Crystal; Case; Theory; Remark; Result
t-ZrO2:Ba (P42/nmc) with 6.25% Ba on the cation sublattice and 3.12% charge-compensating V_O on the O sublattice; coherent with the (111) plane of the polar phase at +2% biaxial strain, in its own most stable orientation, one SQS supercell (Zr30Ba2O62); HSE06 on r²SCAN+rVV10 geometries; "not checked against measurements; the tetragonal cell is distorted, and is tetragonal only on average"; computed band gap (counting any defect levels) 5.2 eV
a free-standing (111) film of 5 cation layers cut from non-polar orthorhombic (Pbcn) Hf0.5Zr0.5O2; indexed on a 4.9 × 5.7 × 5.2 Å cell, Hf and Zr in alternate planes, bare; r²SCAN+rVV10; "not checked against measurements; it may have no barrier to the lower form; only metastable"; "mean cation Bader charge in cation layer 1 (counted from the face with the higher vacuum level) 2.62 e; mean cation Bader charge in cation layer 2 (counted from the face with the higher vacuum level) 2.68 e; mean cation Bader charge in cation layer 3 (counted from the face with the higher vacuum level) 2.68 e; mean cation Bader charge in cation layer 4 (counted from the face with the higher vacuum level) 2.68 e; mean cation Bader charge in cation layer 5 (counted from the face with the higher vacuum level) 2.62 e"
gas-phase dissociation FeMe⁻ → Fe + CH3⁻; -; ωB97M-V//ωB97X-D3(BJ); not checked against measurements; dissociation energy at 0 K 2.53 eV
Ga-Zn-O in the amorphous phase (Ga:Zn at. ratio 5:1); "Zn atom (neighbours O at 1.91, 1.94, 1.98 and 2.04 Å; nearest metal Ga at 3.11 Å), pristine, quenched model 1"; r²SCAN ΔSCF; "not checked against measurements; a learned potential made the glass"; core-level Zn 2p binding-energy shift (relative to its element's mean in the defect-free film) -0.26 eV
H_fcc/Ru(0001) at θ_H = 1; "C atom (in C4H9O; bonded to 3 H and C) of reacted butanal (turned into C4H9O (with H from the slab, on Ru)), surface coverage 0.99 nm⁻²"; RPBE ΔSCF on r²SCAN+rVV10 geometries; "its lab check passed, but had no case like this; other products may be lower; the hole is probably overscreened in this small cell"; core-level C 1s binding energy (from the Fermi level, calibrated to one measured line) 284.90 eV
gaseous B(CF3)2; name: bis(trifluoromethyl)boron; ωB97X-D3(BJ); -; "Hirshfeld charge on the B atom 0.17 e; Hirshfeld charge on each trifluoromethyl ligand -0.08 e; Hirshfeld spin population on the B atom 0.78; Hirshfeld spin population on each trifluoromethyl ligand 0.11"
AlMe2Cl adsorbed on GaN(10-10), with one NH2 on each top Ga and one H on each top N; coverage 1.01 per nm², intact; rev-vdW-DF2//r²SCAN+rVV10; not checked against measurements; adsorption energy (against half a free [AlMe2Cl]2 molecule) -1.09 eV
wz-Al0.67Sc0.33N with a cation-site Y concentration of 16.7%; (0001) film, biaxial strain ε = -3%, one quasi-random cation arrangement in an Al24Sc16Y8N48 cell; r²SCAN+rVV10; -; "effective coordination number of N 3.6; mean bond length of N 1.973 Å"
the sublimation 1/2 Ti2(C6H15NSi)2(NMe2)4(s) → TiC10H27N3Si(g) (C6H15NSi has SMILES CC[Si]([N-2])(CC)CC); molecular crystal, space group P21/c, 2 formula units per primitive cell; PBE0-D4//rev-vdW-DF2; the same calculation in rev-vdW-DF2 missed its lab check on differences between like compounds; "static sublimation energy (no vibrations) 287.3 kJ/mol; sublimation enthalpy at 298 K 283.9 kJ/mol"
O impurity in a Σ7 [-111](321) symmetric tilt boundary of BCC Mo; 1.08 solute atoms/nm²; r²SCAN; this method missed its lab check; segregation energy from its most stable site in bulk Mo (negative if bound) (most stable site) -2.42 eV
gas-phase reaction AlH2(OtBu) → AlH + tBuOH; -; r²SCAN-D4//PBE0-D3(BJ); not checked against measurements; activation enthalpy at 298 K (one step) 276.7 kJ/mol
(0001) twin in TaN (WC prototype); -; GGA-PBEsol; "not checked against measurements; may not be converged"; work of separation 8.04 J/m²
amorphous HfO2 with 6.7×10¹⁴ OH/cm²; "reaction C4H7O2* + H* → nPrCOOH at a full inhibitor layer of butanoic acid (bound by nPrCOOH + OH* → C4H7O2* + H2O; 5.0 per nm²), 1.19 nm² supercell"; r²SCAN+rVV10; one patch of a glass that a learned potential made; "H-O distance at the transition state (a bond that the reaction forms) 0.98 Å; O-H distance at the transition state (a bond that the reaction breaks) 2.23 Å; O-Hf distance at the transition state (a bond that the reaction breaks, shorter of two) 2.38 Å; O-Hf distance at the transition state (a bond that the reaction breaks, longer of two) 2.47 Å; lower bound on the transition state's imaginary frequency 86 cm-1; zero-point correction to the activation barrier 0.00 eV"
beta-Si3N4; substitutional arsenic on the silicon site, charge state -1, off-site As (interstitial–vacancy-like), free-carrier scattering neglected, defect concentration 1×10²⁰ cm⁻³; PBEsol (partly with r²SCAN force constants) + T-matrix and Boltzmann transport; "the same calculation in r2SCAN missed its lab check on dopants that give free carriers; this method makes the pure crystal's conductivity far too high"; "mean phonon-defect scattering rate from the mass change alone (2 THz) 0.51 ns⁻¹; mean phonon-defect scattering rate from the mass change alone (3 THz) 3.8 ns⁻¹; mean phonon-defect scattering rate from the mass change alone (4 THz) 12 ns⁻¹; mean phonon-defect scattering rate from the mass change alone (6 THz) 95 ns⁻¹; mean phonon-defect scattering rate from the mass change alone (8 THz) 65 ns⁻¹; mean phonon-defect scattering rate from the mass change alone (12 THz) 49 ns⁻¹"
Ga-Zn-O in the amorphous phase (Ga:Zn at. ratio 2:1); "13 O atoms (those within 4 Å of the defect) at an O vacancy (charge +2; the missing O was bonded to 3 Ga; nearest metals Ga at 2.2 Å, Ga at 2.2 Å, Ga at 2.8 Å, Ga at 3.3 Å and Zn at 3.4 Å)"; r²SCAN; "not checked against measurements; a learned potential made the glass; includes a lasting rearrangement of the glass; without the cell's charged background, about 0.2 eV higher per unit of positive charge"; mean initial-state O 1s binding-energy shift (relative to the same atoms without the defect) 0.18 eV
glassy CaMgSi2O6; reaction Si-O + H2O → Si-OH + H-O of one molecule with one Si-O bond, at one 1.68 Å bond picked as typical, with the attacked Si bonded to 4 O, and the leaving O to 2 Si and 1 Ca at angles of 89° and 124° to the bond, with the molecule beside it, before it reacts; r²SCAN+rVV10; "a learned potential made the glass; other bonds change too"; "distance from the attacked Si to the leaving O 1.66 Å; distance from the attacked Si to the molecule's O 3.64 Å; distance from the molecule's O to the transferred H 1.00 Å; distance from the leaving O to the transferred H 3.42 Å"